First-principles data

| Compound | Space group | System | Functional | Remark | Result |
|---|---|---|---|---|---|
| gaseous RhCp(vtms)(CO) | - | name: carbonyl(cyclopentadienyl)(vinyltrimethylsilane)rhodium | r²SCAN-D4//ωB97X-D3(BJ) | not checked against measurements | IP_vert 7.29 eV; ionization energy (adiabatic) 6.83 eV; adiabatic EA 0.52 eV; E(neutral) − E(anion) at the anion's equilibrium geometry 1.21 eV |
| aqueous [Ta(C2H4O2)(OH)4]⁻ | - | distorted octahedral, singlet, ligand bound by 2 alcohol O; ligand, in any protonation state: ethylene glycol | ωB97M-V/SMD//B3LYP-D4 with no outer waters | - | lowest Wiberg bond order from Ta to the ligand's alcohol O 0.74; highest Wiberg bond order from Ta to the ligand's alcohol O 0.75; minimum Ta–OH Wiberg bond order 0.70; max. WBI(Ta–OH) 0.77 |
| W replacing Cu at the (112)[1-10] STGB in θ-CuAl2 | - | one solute atom per 0.83 nm² | DFT-PBEsol | not checked against measurements | segregation energy at the most stable site, relative to a substitutional site in bulk CuAl2 (negative = favorable segregation) -0.85 eV |
| the gas-phase oxidative addition Rh(EtCp)(CO) + HBr → RhH(EtCp)Br(CO) | - | - | ωB97X-D3(BJ) | - | change in entropy from reactants to products at 298 K and 1 bar -160.0 J/(mol K); zero-point energy correction to the reaction enthalpy 13.9 kJ/mol |
| bare TiO2-terminated tetragonal SrTiO3(001) after adsorption of 9.9 HF per nm² | - | 1.21 nm² cell | r²SCAN+rVV10 | a rebuilt layer, which a real surface needn't reach | mean net atomic charge (Bader) before modification, surface Ti that gains 2 added F neighbours 2.29 e; mean net atomic charge (Bader) after modification, surface Ti with 2 added F neighbours 2.38 e; average initial length of the Ti–O back bonds left unbroken by the modification, for surface Ti atoms that bond to 2 added F 1.910 angstrom; post-modification average Ti–O back-bond distance (unbroken bonds) at surface Ti sites with 2 added F 1.918 angstrom |
| CdF2(111) facet | - | reaction Cd* + F* + C2H6(g) → Cd(C2H5)* + HF(g) at a top Cd atom (originally bonded to 7 F), 1.50 nm² cell | HSE06-D3(BJ)//r²SCAN+rVV10 | not checked against measurements; a state may be metastable | energy of reaction for ligand uptake 1.95 eV |
| decomposition of chemisorbed or physisorbed AlH3 to surface-bound AlH2 and H on Al/Ru-terminated RuAl(110) | - | - | RPBE//rev-vdW-DF2 | this method puts whole depositions too far uphill | ΔE_rxn (species adsorbed separately) 0.07 eV |
| Ge–Si bond oxidation by peracetic acid in water (GeH2F–SiH3 cluster model of SiGe) | - | 3 further explicit waters, etchant at 1 mol/L, multistep oxidation | r²SCAN-D4/SMD//B3LYP-D4 | this method missed its lab check; the change with temperature is unreliable; ωB97M-V's barriers for Ge and SiGe are far above those from measured etch rates | log10 k (Eyring, per bond, k in s⁻¹, 80 °C, 1 M etchant) -0.2 |
| SiO2/Si(110) structure after nitridation | - | Si atom (bonded to 3 O at 1.60 to 1.61 Å and 1 N at 1.73 Å; bonded to the added O; 0.8 Å into the amorphous SiO2 from the interface) at an N dangling bond (backed by two Si) with O in place of the N (charge 0; 0.1 Å into the amorphous SiO2 from the interface) in a stack | r²SCAN ΔSCF on HSE06 geometries | atoms' shifts narrowly missed their lab check; one small model of the interface; the frozen core made Si's shifts 12% too large in test molecules; includes this model's interface dipole | ΔE_B(Si 2p) referenced to the mean E_B inside the Si without the defect 2.91 eV |
| W substituting for Ni at the coincidence interface of NiAl(110) with bcc Ta(110) | - | one solute atom per 0.70 nm², matched at 2:3 surface cells, rotated by 0°, Ta strained by 0.1% and 0.1% | DFT-r2SCAN | this method missed its lab check; an idealized interface, with no sites tried inside the Ta; the conductor would break within itself first | change in ideal work of separation per segregant atom, Rice-Wang thermodynamic model, segregant on the Ta fracture surface (negative if embrittling) 1.26 eV; solute-induced change in work of separation, with the solute on the Ta side after fracture 0.29 J/m^2 |
| wurtzite GaN | P63mc | Pt on Ga's site, charge -1, 2 unpaired electrons, no free-carrier scattering, 1e20 defects/cm³, averaged over directions | r²SCAN + T-matrix and Boltzmann transport | this method missed its lab check on dopants that give free carriers; the defect's scattering is probably a little low; leaves out scattering by the defect's spin or reorientation | relative reduction in κ_ph (300 K) 73 %; additional thermal resistivity at 300 K 11 m K/kW |
| F/a-Al2O3 at 7.2 F atoms nm⁻² | - | I atom (bonded to Si, and to Al of the surface) of intact adsorbed SiH2I2, coverage 0.90 per nm² | PBEsol ΔSCF on r²SCAN+rVV10 geometries | not checked against measurements; one small patch, and a learned potential made the glass; the surface is metastable, as it has a lower form | I 3d5/2 XPS chemical shift referenced to the I atom bonded to Si in the free SiH2I2 molecule 0.41 eV |
| an O vacancy near the interface of amorphous Al2O3 on ZnO(11-20) | - | 5.3 Å into the amorphous Al2O3 from interface 1, total charge +2, reaction: H in the O vacancy + H on a nearby anion → the vacancy + H2 | HISS + transition-state theory with a kT/h prefactor | one path at one site in one model; the reactants have a lower arrangement; not checked against measurements | decadic logarithm of the forward rate constant in 1/s, corrected for zero-point energy, at 125 °C 10.0; decadic logarithm of the forward rate constant in 1/s, corrected for zero-point energy, at 400 °C 11.4 |
| adsorbate-free Pd(111) | - | Si atom (in SiH; bonded to H, and to 3 Pd of the surface; one of 2 alike) of reacted Si2H6 (split into 2 × SiH (on Pd) and 4 × H (on Pd)), coverage 0.95 per nm² | r²SCAN+rVV10 | other products may be lower | interatomic distance between bonded Si and H atoms 1.49 angstrom; shortest adsorbate–surface Si–Pd distance 2.22 angstrom; longest Si–Pd(surf) bond length 2.28 angstrom; height z (z = 0 at the top heavy atom of the adsorbate-free surface) 1.7 angstrom |
| In-Ga-Zn oxide (amorphous, 2:1:2 metal atomic ratio) | - | Zn atom (bonded to 5 O; 2.79 Å from the defect) at an O vacancy holding one H (charge +1; as H on metal; the missing O was bonded to 2 Ga and 1 Zn; nearest metals Ga at 1.7 Å, Zn at 2.1 Å, Ga at 2.8 Å, Zn at 2.9 Å and In at 3.4 Å) | HSE06 on r²SCAN geometries | such values missed their lab check; a learned potential made the glass; includes a lasting rearrangement of the glass | C_Q(⁶⁷Zn) -22.7 MHz |
| IrSi | Pnma | dissolved Hf, rich limits set by the pure elements or spontaneous vacancies, ignoring other compounds | optB86b-vdW on r²SCAN geometries | the same calculation in r2SCAN missed its lab check | equilibrium activation energy for diffusion by the Ir vacancy mechanism, relative to its most stable site (Ir-rich limit) 5.01 eV; equilibrium E_a for Ir-vacancy-assisted diffusion from the ground-state site, Si-rich 2.74 eV |